{"formula": "amorphous HfO2 surface bearing 6.7 OH groups per nm²", "case": "diethyl sulfide adsorbed, 1.19 nm² periodic slab model", "xc": "r2SCAN+rVV10", "remark": "one patch of a glass that a learned potential made", "shortest distance from the molecule's S to the surface's Hf [Å]": 2.90, "net Bader charge of the adsorbed molecule [e]": 0.05}